Computed values

When the Ga-doped a-Ti0.50(Si,Ge)0.50/Si0.5Ge0.5 contact (sample 10, dopant on Ge site 3 in plane 3, with 2 Ge and 2 Si neighbors) is calculated with PET-MAD (a learned potential, unrelaxed), the segregation energy from the bulk is 0.0529 eV. We ran PET-MAD (a learned potential) on the Si⁰→Si¹⁺→O hop of antimony at the (111)-oriented Si/SiO2 interface (structural model A, entry no. 40, Si–Si = 2.33 Å, Si–O–Si = 140°) with +5.0% applied strain and found that its energy change in the hop is 0.912 eV and its migration barrier is 1.38 eV. We ran kinetic Monte Carlo on r2SCAN (our DFT code) on O/Ru(0001) after exposure to 1.5 L of O2 at 200 K and found that its oxygen coverage is 0.055 ML. When a Σ3(112) grain boundary in Cu with O in hole 1 and O in hole 2 and O for its tight atom is calculated with r²SCAN, the segregation energy per defect is -1.11 eV and the excess volume is 1.81 Å. When the O jump along O–Si(IV)–O in a-SiO2 (model B, site 30, ∠Si–O–Si = 128° and 138°, ε = +8.0%) is calculated with HSE, the energy change in the hop is -2.90 eV and the migration barrier is 1.32 eV. When the second structural variant of the Σ19(331) boundary in iridium is calculated with LDA (CP2K, on a learned potential's structure), the specific resistance is 0.4349 fΩ m². When H3Si–SH bond insertion by Si(NH2)(CH3) is calculated with OrbMol (a learned potential, on PBE0 structures), the binding energy of the complex is 11.44 kJ/mol, the insertion barrier is 22.66 kJ/mol and the reaction energy is -159.68 kJ/mol. When a Σ13(320) grain boundary in rhodium with one sulfur atom occupying interstice 1 and another replacing the host atom at the compressed site is calculated with PET-MAD (a learned potential), the segregation energy per defect is -1.70 eV, the boundary energy is -0.664 J/m² and the excess volume is 1.07 Å. We ran PET-MAD (a learned potential) on palladium migrating across the O–Si(IV)–O unit around site 9 (118° and 126° Si–O–Si bridges) in SiO2 glass with a single oxygen vacancy and found that its energy change in the hop is -3.26 eV and its migration barrier is 2.00 eV. When a Σ11(332) grain boundary in Mo with S in hole 3 and O for its tight atom is calculated with PET-MAD (a learned potential), the segregation energy per defect is -1.99 eV and the excess volume is 0.985 Å. When oxygen on -2%-strained Re_ML/Pt/Pd(111) is calculated with the mean of r2SCAN and BEEF-vdW (remark: may be unconverged), the change in work function at 1/4 ML is -0.13 eV. We ran r2SCAN (VASP, relaxed) on As for Si in plane 5 (site 1, with 1 Ge and 3 Si as neighbours) at a contact of amorphous Ti0.50(Si,Ge)0.50 on Si0.5Ge0.5, sample 4 and found that its segregation energy from the bulk is -0.348 eV, its shift of the electron barrier is -0.692 eV and its volume added by the dopant is 5.77 Å³. When a Σ5(310) grain boundary in W with H at interstitial site 1 (2-fold supercell) is calculated with r2SCAN (our DFT code, on a learned potential's structure), the specific resistance is 1.121 fΩ m². We ran r2SCAN (VASP, on a learned potential's structure, coarse mesh) on the vacancy-containing Mo Σ9(221) GB (host atom missing from the site with large free volume) and found that its segregation energy per defect is -0.508 eV and its boundary energy is 3.74 J/m². We ran PET-MAD (a learned potential) on B migration along O-Si⁴⁺-O at the Si(001)/SiO2 interface (model B, around site 2, Si-O-Si angles 123° and 135°) and found that its formation energy relative to the atom in crystalline Si is 1.92 eV and its energy change in the hop is -0.0619 eV. We ran BEEF-vdW (Quantum ESPRESSO) on atomic oxygen on an Ir monolayer on Rh/Ir(111) (remark: may be unconverged) and found that its change in work function at 1/4 ML is 0.46 eV.